Cu₂SnTe₂ in C2/c, no. 15 was studied in r2SCAN+rVV10, where its conduction-band effective mass equals 0.21 m_0. Tl₃Cd₂F₇ in I4/mmm, no. 139 was studied in r2SCAN shifted to the HSE06 gap, where its n(0) equals 1.79, its clamped-ion dielectric permittivity ε(∞) equals 3.19, its index of refraction n for 589 nm light equals 1.82, its zero-frequency electronic birefringence Δn(0) equals 0.016, its 589 nm birefringence equals 0.017 and its Abbe number Vd equals 30. Within DFT (r2SCAN), NbIrGe in Pnma, no. 62 is found to have a resistivity × MFP, worst axis of 65.3 ×10⁻¹⁶ Ω m². Within DFT (r2SCAN), LiTa3Ir4Sb4 in I-42m is found to have an in-plane (ab) electron effective mass of 0.66 m_0 and an electron effective mass along c of 0.33 m_0.